Simulation summary

When gaseous Hf(CF3)Cl3 (name: trichloro(trifluoromethyl)hafnium) is calculated with ωB97M-V//ωB97X-D3(BJ), the Hf 5d share of the extra electron's orbital in the relaxed anion is 66 %, the Hf 6s share of the extra electron's orbital in the relaxed anion is 15 %, the Cl 3p share of the extra electron's orbital in the relaxed anion is 7 %, the share of the extra electron's orbital in the relaxed anion that lies outside the free atoms' occupied shells is 9 % and the root-mean-square radius of the extra electron's orbital in the relaxed anion is 1.7 Å.
When gaseous HfH4 (name: hafnium tetrahydride) is calculated with ωB97M-V//ωB97X-D3(BJ), the Hf 5d share of the extra electron's orbital in the relaxed anion is 91 %, the Hf 6s share of the extra electron's orbital in the relaxed anion is 4 %, the share of the extra electron's orbital in the relaxed anion that lies outside the free atoms' occupied shells is 4 % and the root-mean-square radius of the extra electron's orbital in the relaxed anion is 1.6 Å.
When gaseous Hf(SiH3)(OMe)3 (name: trimethoxo(silyl)hafnium) is calculated with ωB97M-V//ωB97X-D3(BJ) (remark: the ion is at best metastable), the Hf 5d share of the extra electron's orbital in the relaxed anion is 54 %, the Hf 6s share of the extra electron's orbital in the relaxed anion is 21 %, the H 1s share of the extra electron's orbital in the relaxed anion is 5 %, the share of the extra electron's orbital in the relaxed anion that lies outside the free atoms' occupied shells is 11 % and the root-mean-square radius of the extra electron's orbital in the relaxed anion is 2.1 Å.
We ran ωB97M-V//ωB97X-D3(BJ) on gaseous Hf(MeCp)(NMe2) (name: (dimethylamido)(methylcyclopentadienyl)hafnium) and found that its Hf 5d share of the extra electron's orbital in the relaxed anion is 76 %, its C 2p share of the extra electron's orbital in the relaxed anion is 13 %, its Hf 6s share of the extra electron's orbital in the relaxed anion is 6 % and its root-mean-square radius of the extra electron's orbital in the relaxed anion is 1.9 Å.
When gaseous HfF3(OH) (name: trifluoro(hydroxo)hafnium) is calculated with ωB97M-V//ωB97X-D3(BJ), the Hf 5d share of the extra electron's orbital in the relaxed anion is 42 %, the Hf 6s share of the extra electron's orbital in the relaxed anion is 42 %, the share of the extra electron's orbital in the relaxed anion that lies outside the free atoms' occupied shells is 11 % and the root-mean-square radius of the extra electron's orbital in the relaxed anion is 1.9 Å.
We ran ωB97M-V//ωB97X-D3(BJ) on gaseous HfCp(NH2)3 (name: triamido(cyclopentadienyl)hafnium) (remark: the ion is at best metastable) and found that its Hf 5d share of the extra electron's orbital in the relaxed anion is 52 %, its Hf 6s share of the extra electron's orbital in the relaxed anion is 23 %, its N 2p share of the extra electron's orbital in the relaxed anion is 8 %, its C 2p share of the extra electron's orbital in the relaxed anion is 6 %, its share of the extra electron's orbital in the relaxed anion that lies outside the free atoms' occupied shells is 10 % and its root-mean-square radius of the extra electron's orbital in the relaxed anion is 2.3 Å.
We ran ωB97M-V//ωB97X-D3(BJ) on gaseous HfF4(PH3) (name: tetrafluoro(phosphine)hafnium) and found that its Hf 5d share of the extra electron's orbital in the relaxed anion is 29 %, its H 1s share of the extra electron's orbital in the relaxed anion is 24 %, its P 3p share of the extra electron's orbital in the relaxed anion is 18 %, its Hf 6s share of the extra electron's orbital in the relaxed anion is 8 %, its F 2p share of the extra electron's orbital in the relaxed anion is 4 % and its share of the extra electron's orbital in the relaxed anion that lies outside the free atoms' occupied shells is 15 %.
We ran ωB97M-V//ωB97X-D3(BJ) on gaseous HfCl2(OH)2 (name: dichlorodihydroxohafnium) and found that its Hf 5d share of the extra electron's orbital in the relaxed anion is 56 %, its Hf 6s share of the extra electron's orbital in the relaxed anion is 32 %, its share of the extra electron's orbital in the relaxed anion that lies outside the free atoms' occupied shells is 6 % and its root-mean-square radius of the extra electron's orbital in the relaxed anion is 1.8 Å.
We ran ωB97M-V//ωB97X-D3(BJ) on gaseous HfCl2(NMe2)2 (name: dichlorobis(dimethylamido)hafnium) and found that its Hf 5d share of the extra electron's orbital in the relaxed anion is 67 %, its Hf 6s share of the extra electron's orbital in the relaxed anion is 18 %, its Cl 3p share of the extra electron's orbital in the relaxed anion is 5 %, its share of the extra electron's orbital in the relaxed anion that lies outside the free atoms' occupied shells is 6 % and its root-mean-square radius of the extra electron's orbital in the relaxed anion is 1.9 Å.
When gaseous HfEtCl (name: chloro(ethyl)hafnium) is calculated with ωB97M-V//ωB97X-D3(BJ), the Hf 5d share of the extra electron's orbital in the relaxed anion is 91 %, the share of the extra electron's orbital in the relaxed anion that lies outside the free atoms' occupied shells is 7 % and the root-mean-square radius of the extra electron's orbital in the relaxed anion is 1.6 Å.
When gaseous HfH2Cl2 (name: dichlorodihydridohafnium) is calculated with ωB97M-V//ωB97X-D3(BJ), the Hf 5d share of the extra electron's orbital in the relaxed anion is 80 %, the Hf 6s share of the extra electron's orbital in the relaxed anion is 9 %, the share of the extra electron's orbital in the relaxed anion that lies outside the free atoms' occupied shells is 7 % and the root-mean-square radius of the extra electron's orbital in the relaxed anion is 1.7 Å.
We ran ωB97M-V//ωB97X-D3(BJ) on gaseous HfCpBr (name: bromo(cyclopentadienyl)hafnium) and found that its Hf 5d share of the extra electron's orbital in the relaxed anion is 75 %, its C 2p share of the extra electron's orbital in the relaxed anion is 12 %, its Hf 6s share of the extra electron's orbital in the relaxed anion is 9 %, its share of the extra electron's orbital in the relaxed anion that lies outside the free atoms' occupied shells is 5 % and its root-mean-square radius of the extra electron's orbital in the relaxed anion is 1.8 Å.
When gaseous Hf(NCO)2 (name: bis(isocyanato)hafnium) is calculated with ωB97M-V//ωB97X-D3(BJ), the Hf 5d share of the extra electron's orbital in the relaxed anion is 94 %, the share of the extra electron's orbital in the relaxed anion that lies outside the free atoms' occupied shells is 6 % and the root-mean-square radius of the extra electron's orbital in the relaxed anion is 1.5 Å.
We ran ωB97M-V//ωB97X-D3(BJ) on gaseous HfMe (name: methylhafnium) (remark: more diffuse functions might bind the anion more; the ion is at best metastable) and found that its Hf 5d share of the extra electron's orbital in the relaxed anion is 88 %, its share of the extra electron's orbital in the relaxed anion that lies outside the free atoms' occupied shells is 11 % and its root-mean-square radius of the extra electron's orbital in the relaxed anion is 1.9 Å.
We ran ωB97M-V//ωB97X-D3(BJ) on gaseous HfCl4(PH3) (name: tetrachloro(phosphine)hafnium) and found that its Hf 5d share of the extra electron's orbital in the relaxed anion is 54 %, its Cl 3p share of the extra electron's orbital in the relaxed anion is 12 %, its H 1s share of the extra electron's orbital in the relaxed anion is 9 %, its Hf 6s share of the extra electron's orbital in the relaxed anion is 6 %, its P 3p share of the extra electron's orbital in the relaxed anion is 5 % and its share of the extra electron's orbital in the relaxed anion that lies outside the free atoms' occupied shells is 14 %.
When gaseous Hf(SiH3)4 (name: tetrakis(silyl)hafnium) is calculated with ωB97M-V//ωB97X-D3(BJ), the Hf 5d share of the extra electron's orbital in the relaxed anion is 85 %, the H 1s share of the extra electron's orbital in the relaxed anion is 8 %, the share of the extra electron's orbital in the relaxed anion that lies outside the free atoms' occupied shells is 7 % and the root-mean-square radius of the extra electron's orbital in the relaxed anion is 1.8 Å.
When gaseous Hf(EtCp) (name: (ethylcyclopentadienyl)hafnium) is calculated with ωB97M-V//ωB97X-D3(BJ) (remark: a ground state's spin is unsure), the Hf 5d share of the extra electron's orbital in the relaxed anion is 78 %, the C 2p share of the extra electron's orbital in the relaxed anion is 16 %, the share of the extra electron's orbital in the relaxed anion that lies outside the free atoms' occupied shells is 4 % and the root-mean-square radius of the extra electron's orbital in the relaxed anion is 1.9 Å.
When gaseous Hf(OMe)3(SMe) (name: (methanethiolato)trimethoxohafnium) is calculated with ωB97M-V//ωB97X-D3(BJ) (remark: the ion is at best metastable), the Hf 5d share of the extra electron's orbital in the relaxed anion is 48 %, the Hf 6s share of the extra electron's orbital in the relaxed anion is 32 %, the S 3p share of the extra electron's orbital in the relaxed anion is 5 %, the share of the extra electron's orbital in the relaxed anion that lies outside the free atoms' occupied shells is 9 % and the root-mean-square radius of the extra electron's orbital in the relaxed anion is 2.1 Å.
When gaseous HfCpBr2 (name: dibromo(cyclopentadienyl)hafnium) is calculated with ωB97M-V//ωB97X-D3(BJ) (remark: a ground state's spin is unsure), the Hf 5d share of the extra electron's orbital in the relaxed anion is 58 %, the Hf 6s share of the extra electron's orbital in the relaxed anion is 19 %, the C 2p share of the extra electron's orbital in the relaxed anion is 17 %, the share of the extra electron's orbital in the relaxed anion that lies outside the free atoms' occupied shells is 5 % and the root-mean-square radius of the extra electron's orbital in the relaxed anion is 2.0 Å.
We ran ωB97M-V//ωB97X-D3(BJ) on gaseous HfHCl3 (name: trichlorohydridohafnium) and found that its Hf 5d share of the extra electron's orbital in the relaxed anion is 69 %, its Hf 6s share of the extra electron's orbital in the relaxed anion is 15 %, its Cl 3p share of the extra electron's orbital in the relaxed anion is 7 %, its share of the extra electron's orbital in the relaxed anion that lies outside the free atoms' occupied shells is 9 % and its root-mean-square radius of the extra electron's orbital in the relaxed anion is 1.7 Å.
When gaseous Hf(MeCp)2Me(OMe) (name: methoxo(methyl)bis(methylcyclopentadienyl)hafnium) is calculated with ωB97M-V//ωB97X-D3(BJ) (remark: more diffuse functions might bind the anion more; the ion is at best metastable), the Hf 5d share of the extra electron's orbital in the relaxed anion is 52 %, the C 2p share of the extra electron's orbital in the relaxed anion is 34 %, the share of the extra electron's orbital in the relaxed anion that lies outside the free atoms' occupied shells is 7 % and the root-mean-square radius of the extra electron's orbital in the relaxed anion is 2.1 Å.
When gaseous HfF4(OMe2) (name: (dimethyl ether)tetrafluorohafnium) is calculated with ωB97M-V//ωB97X-D3(BJ) (remark: the ion is at best metastable), the Hf 5d share of the extra electron's orbital in the relaxed anion is 43 %, the Hf 6s share of the extra electron's orbital in the relaxed anion is 40 %, the share of the extra electron's orbital in the relaxed anion that lies outside the free atoms' occupied shells is 11 % and the root-mean-square radius of the extra electron's orbital in the relaxed anion is 1.9 Å.
When gaseous Hf(NH2)(NMe2)2 (name: amidobis(dimethylamido)hafnium) is calculated with ωB97M-V//ωB97X-D3(BJ), the Hf 5d share of the extra electron's orbital in the relaxed anion is 47 %, the Hf 6s share of the extra electron's orbital in the relaxed anion is 39 %, the share of the extra electron's orbital in the relaxed anion that lies outside the free atoms' occupied shells is 8 % and the root-mean-square radius of the extra electron's orbital in the relaxed anion is 2.5 Å.
We ran ωB97M-V//ωB97X-D3(BJ) on gaseous HfF4 (name: hafnium tetrafluoride) and found that its Hf 5d share of the extra electron's orbital in the relaxed anion is 49 %, its Hf 6s share of the extra electron's orbital in the relaxed anion is 42 %, its share of the extra electron's orbital in the relaxed anion that lies outside the free atoms' occupied shells is 5 % and its root-mean-square radius of the extra electron's orbital in the relaxed anion is 1.9 Å.
We ran ωB97M-V//ωB97X-D3(BJ) on gaseous HfCl4 (name: hafnium tetrachloride) and found that its Hf 5d share of the extra electron's orbital in the relaxed anion is 60 %, its Hf 6s share of the extra electron's orbital in the relaxed anion is 20 %, its Cl 3p share of the extra electron's orbital in the relaxed anion is 10 %, its share of the extra electron's orbital in the relaxed anion that lies outside the free atoms' occupied shells is 9 % and its root-mean-square radius of the extra electron's orbital in the relaxed anion is 1.7 Å.
We ran ωB97M-V//ωB97X-D3(BJ) on gaseous HfF3Cl (name: chlorotrifluorohafnium) and found that its Hf 5d share of the extra electron's orbital in the relaxed anion is 52 %, its Hf 6s share of the extra electron's orbital in the relaxed anion is 37 %, its share of the extra electron's orbital in the relaxed anion that lies outside the free atoms' occupied shells is 6 % and its root-mean-square radius of the extra electron's orbital in the relaxed anion is 1.8 Å.
When gaseous HfCl3(NMe2) (name: trichloro(dimethylamido)hafnium) is calculated with ωB97M-V//ωB97X-D3(BJ), the Hf 5d share of the extra electron's orbital in the relaxed anion is 63 %, the Hf 6s share of the extra electron's orbital in the relaxed anion is 19 %, the Cl 3p share of the extra electron's orbital in the relaxed anion is 8 %, the share of the extra electron's orbital in the relaxed anion that lies outside the free atoms' occupied shells is 8 % and the root-mean-square radius of the extra electron's orbital in the relaxed anion is 1.8 Å.
We ran ωB97M-V//ωB97X-D3(BJ) on gaseous HfCpMe2 (name: (cyclopentadienyl)dimethylhafnium) and found that its Hf 5d share of the extra electron's orbital in the relaxed anion is 56 %, its Hf 6s share of the extra electron's orbital in the relaxed anion is 22 %, its C 2p share of the extra electron's orbital in the relaxed anion is 12 %, its share of the extra electron's orbital in the relaxed anion that lies outside the free atoms' occupied shells is 6 % and its root-mean-square radius of the extra electron's orbital in the relaxed anion is 2.3 Å.
We ran ωB97M-V//ωB97X-D3(BJ) on gaseous Hf(CH2SiMe3)Cl3 (name: trichloro(trimethylsilylmethyl)hafnium) and found that its Hf 5d share of the extra electron's orbital in the relaxed anion is 63 %, its Hf 6s share of the extra electron's orbital in the relaxed anion is 18 %, its Cl 3p share of the extra electron's orbital in the relaxed anion is 7 %, its share of the extra electron's orbital in the relaxed anion that lies outside the free atoms' occupied shells is 8 % and its root-mean-square radius of the extra electron's orbital in the relaxed anion is 1.8 Å.
When gaseous Hf(NH2)2(NMe2) (name: diamido(dimethylamido)hafnium) is calculated with ωB97M-V//ωB97X-D3(BJ), the Hf 5d share of the extra electron's orbital in the relaxed anion is 42 %, the Hf 6s share of the extra electron's orbital in the relaxed anion is 40 %, the share of the extra electron's orbital in the relaxed anion that lies outside the free atoms' occupied shells is 11 % and the root-mean-square radius of the extra electron's orbital in the relaxed anion is 2.5 Å.